rhombohedral BiBr₆In in R3̄ / r2SCAN+rVV10 / theoretical lowest direct bandgap: 2.53 eV